- clean Si(001) 2×1 surface, four-dimer cell, reaction GeH4(g) → GeH3* + H* (dissociative adsorption) at the two atoms of one dimer (bare Si and bare Si), cell cross-section 1.18 nm² parallel to the surface: RPBE//r²SCAN+rVV10 (remark: not checked against measurements) ΔE_ads before reaction (negative if bound) 0.09 eV, overall reaction energy, from the separated reactants to the product -1.78 eV
- gaseous MgH(OiPr), name: hydrido(isopropoxo)magnesium: ωB97M-V without VV10//ωB97X-D3(BJ) (remark: not checked against measurements) static electronic polarizability (αxx + αyy + αzz)/3 10.6 Å³
- amorphous WO3 with 4.1 OH per nm² (a model of tungsten's native oxide), reaction [C2H3O2]* + Hf(NMe2)4 → NMe2* + [C2H3O2]Hf(NMe2)3 (Hf(NMe2)4 = tetrakis(dimethylamido)hafnium) at a full inhibitor layer of acetic acid (bound by AcOH + OH* → C2H3O2* + H2O; 3.4 per nm²), 1.46 nm² cell, gas at 10 Pa: transition-state theory on HSE06-D3(BJ)//r²SCAN+rVV10 (remark: not checked against measurements; from a constrained structure, not a true saddle; its electronic state is in doubt; may be too low, as electrons probably enter the slab's coarsely sampled conduction band; one patch of a glass that a learned potential made; with estimated vibrations) log10 of the net rate per site in s⁻¹ at 150 °C, for this reaction in the absence of competing ones -13.7, log10 of the net rate per site in s⁻¹ at 250 °C, for this reaction in the absence of competing ones -12.2, log10 of the net rate per site in s⁻¹ at 350 °C, for this reaction in the absence of competing ones -11.1
- Rh2Si [Pnma, no. 62]: PBEsol + Boltzmann transport (remark: the same calculation in r2SCAN missed its lab check; the mean free path is too short for Boltzmann transport to be reliable) electron-phonon resistivity at 673 K along [100] 98.5 uOhm cm, electrical resistivity due to phonon scattering at 673 K, current along b 123 uOhm cm, electrical resistivity due to phonon scattering at 673 K, current along c 84.8 uOhm cm, average electrical resistivity over crystal directions at 673 K, phonon scattering only 99.8 uOhm cm
- amorphous In-Ga-Zn oxide (In:Ga:Zn = 10:1:1), Ga atom (bonded to 4 O at 1.81 to 1.87 Å), defect-free, quenched sample 4: LAK on r²SCAN geometries (remark: such values missed their lab check; a learned potential made the glass) ⁷¹Ga NMR quadrupolar coupling parameter C_Q 8.2 MHz
- the gas-phase reaction CrO2(NMe2)2 → CrO2(NMe2) + NMe2: CCSD(T)//PBE0-D3(BJ) (remark: not checked against measurements) bond dissociation energy at 298 K (as an enthalpy) 249.0 kJ mol⁻¹
- melt-quenched amorphous InGaZnO4 (quench rate 3 K/ps), O atom (bonded to 1 In, 2 Ga and 1 Zn; to 2 Ga and 1 Zn without the defect; 3.83 Å from the defect) at an O vacancy holding one H (charge -1; as H on metal; the missing O was bonded to 2 In, 1 Ga and 1 Zn; nearest metals In at 1.3 Å, In at 2.1 Å, Ga at 2.3 Å, Zn at 2.7 Å and Ga at 3.4 Å): LAK on r²SCAN geometries (remark: such values missed their lab check; a learned potential made the glass; metals trap two of the electrons, and in HSE06 such forms are almost never as stable as charge +1) ¹⁷O quadrupole coupling C_Q (eQV_zz/h) -3.81 MHz
- Mo2N [I41/amd, no. 141], point defect Ni_i: RPBE on r²SCAN geometries (remark: not checked against measurements; the host's order may not be its lowest; the perfect host can distort, which makes this less sure; the ideal crystal is unstable in this method; a lower, rearranged form of the interstitial may be missing) impurity formation energy of Ni with μ_Ni = E_bulk(Ni) 2.17 eV
- GaN, point defect Ni_Ga, charge 0, spin 3/2, about C3v symmetry, nucleus: Ga with 4 N at 1.94 to 1.96 Å, 3.17 Å from the atom with the most spin, mean of 3 alike, the higher in isotropic coupling's size of 2 such: r²SCAN on HSE06 geometries ⁶⁹Ga quadrupolar coupling constant CQ 3.43 MHz, spin density integrated over the atom's Voronoi cell 0.005 electrons
- Hf0.5Zr0.5O2:(Ga,Ta) in the polar Pca2₁ phase, on 3.12% and 3.12% of cation sites respectively, 0 GPa, Hf15Zr15GaTaO64 quasirandom supercell, single configuration, single domain, 1-axis on the long axis, 3-axis on the polarization vector as defined from cubic fluorite: GGA-PBEsol (remark: not checked against measurements) second-order elastic constant C44 82 GPa, second-order elastic constant C55 83 GPa, second-order elastic constant C66 120 GPa
- gas-phase reaction cyclo[C(CHCH2)CHCHCHCHCH] → cyclo[C(CCH2)CHCHCHCHCH] + H: r²SCAN-D4//PBE0-D3(BJ) molar reaction enthalpy at 298 K 402.0 kJ mol⁻¹
- YIr2Si2 [I4/mmm], (001) top surface, current along [100], single crystal with fully diffuse surfaces: r²SCAN + a Boltzmann size-effect model (remark: not checked against measurements; its bulk resistivity comes from a calculation that missed its lab check) 295 K resistivity of a 5 nm-thick film 49.3 uOhm cm, 295 K resistivity of a 10 nm-thick film 37.7 uOhm cm, 295 K resistivity of a 20 nm-thick film 31.2 uOhm cm
- ZrO2 in the tetragonal P42/nmc structure with Gd replacing 6.25% of the cations, charge-balanced by vacancies on 1.56% of the O sites, -2% biaxial strain relative to the polar phase's (111) plane, lowest-energy orientation for this phase, one Zr30Gd2O63 SQS cell: r²SCAN (remark: the same calculation in r2SCAN+rVV10 missed its lab check; the tetragonal cell is distorted, and is tetragonal only on average) direction-averaged clamped-strain static permittivity 41.6, static ε^S33 in the film frame, fourfold axis at ~55° to the film normal 50.7, lowest principal clamped static permittivity ε^S 20.1, intermediate principal static dielectric constant at constant strain 39.1, ε_max^S (static, largest principal value) 65.6
- free-standing (110) film of 3 cation layers cut from zinc blende (F-43m) ZnO, pristine surface, indexed using lattice parameters 4.5, 4.5 and 4.5 Å: r²SCAN+rVV10 (remark: this method missed its lab check) surface relaxation of the metal-layer spacing d_1,2 compared with the bulk crystal (first layer outermost, mean of both surfaces) -11.6 %
- gaseous SiOBr, name: bromooxosilicon: CCSD(T)//ωB97X-D3(BJ) (remark: not checked against measurements) IE_v 9.80 eV, vertical electron affinity (VEA) 2.71 eV, adiabatic electron affinity 3.29 eV, anion vertical detachment energy 3.75 eV
- gas-phase EI fragmentation pathway CF2BrI + e⁻ → CF2Br + I⁺ + 2e⁻: B2GP-PLYP-D3(BJ)//ωB97X-D3(BJ) (remark: this method's mean absolute error is over its lab check's limit) thermodynamic threshold (T = 0 K) 12.26 eV
- substitutional Ta at a site 2.5 Å below the Cu(110) surface: r²SCAN+rVV10 on rescaled rev-vdW-DF2 geometries (remark: the same calculation in rev-vdW-DF2 missed its lab check on pure metals) substitutional energy of Ta at the Cu site (μ_Ta and μ_Cu from the pure solids) 1.11 eV, ΔE_seg (this site minus the equivalent site at 3.7 Å depth) -0.23 eV
- hexagonal La2O3 [P-3m1], vacancy of La, net spin 0 μB at charge -1 and 1 μB at charge -2, in a metastable form at charge -2: HISS (remark: one charge is never the lowest (negative U)) configuration-coordinate difference ΔQ between the q = -1 and q = -2 equilibrium geometries 4.88 amu^½ Å, maximum ionic displacement between the -1 and -2 charge states 0.86 Å
- gas-phase dissociative ionization e⁻ + SnCl(NMe2) → SnCl⁺ + NMe2 + 2 e⁻: r²SCAN-D4//ωB97X-D3(BJ) (remark: not checked against measurements) thermodynamic threshold (T = 0 K) 9.87 eV
- ZrO2 in non-crystalline form, reaction Zr-O + NH3 → Zr-NH2 + H-O of one molecule with one Zr-O bond, one typical bond, r = 2.02 Å, θ(Zr–O–Zr) = 107°/145° to it, nearest neighbors of attacked Zr: 7 O, of leaving O: 3 Zr: r²SCAN+rVV10 (remark: not checked against measurements; a learned potential made the glass; other bonds change too; the search is unsure in glasses with a metal) insertion energy of the intact molecule from the gas phase to a site beside the bond in the empty glass 1.87 eV
- amorphous In-Ga-Zn oxide (In:Ga:Zn = 2:1:1), O atom (bonded to 2 In and 2 Zn; 2.88 Å from the defect) at an O vacancy holding one H (charge -1; as H on metal; the missing O was bonded to 2 In and 1 Ga; nearest metals In at 1.9 Å, Ga at 2.1 Å, In at 2.3 Å, Zn at 2.7 Å and Zn at 3.2 Å): LAK on r²SCAN geometries (remark: such values missed their lab check; a learned potential made the glass; it may ionize in a larger cell; metals trap two of the electrons, and in HSE06 such forms are almost never as stable as charge +1) ¹⁷O quadrupole coupling C_Q (eQV_zz/h) 1.86 MHz
- AlIr [Pm-3m, no. 221], substrate-free layer, 1.82 nm thick, parallel to the (111) plane, 21 atomic planes, top and bottom surfaces terminated by aluminum: r²SCAN Fermi-level DOS per atom 0.198 states/(eV atom)
- Al adatom on Al-terminated L12 Al3Sc(210), unreconstructed surface, lowest-energy termination: r²SCAN + transition-state theory with r²SCAN vibrations (remark: this method missed its lab check on pure metals' adatoms; this ideal face wouldn't be stable in equilibrium) log10 of the in-plane defect diffusivity perpendicular to [001] in cm²/s at 300 °C -16.7
- clean α-Al2O3(0001), surface O atom (bonded to 5 Al; 2.2 Å below the adsorbate-free surface's top heavy atom; one of 2 alike) beside intact adsorbed MgCp2, at a coverage of 0.73/nm²: r²SCAN+rVV10 (remark: partly dissociated, with a bond stretched by over 18%) shortest O–Al bond 1.87 Å, largest bond length d(O–Al) 2.16 Å